We ran PBE on the (100) surface of CoNiGeSi in P21 (4.6 Å film) and found that its density of states within about 0.2 eV of the Fermi level is 0.674 states/eV per atom.
We ran PBE+D3(BJ) on ZrHf$_{3}$S$_{8}$ in P$\bar{3}$m1 and found that its lattice constant a is 3.608 Å and its lattice constant c is 22.99 Å.
When a neutral vacant Zr site (VZr) in TiZrS$_{4}$ in P2$_{1}$/m (24-atom supercell, elemental reference states) is calculated with PET-OMat-S (machine-learned potential), the defect formation energy is 6.07 eV.
We ran PBE on SnMnGe in P4/nmm (remark: not the ground state; without LO-TO splitting) and found that its top optical phonon is 201 cm⁻¹.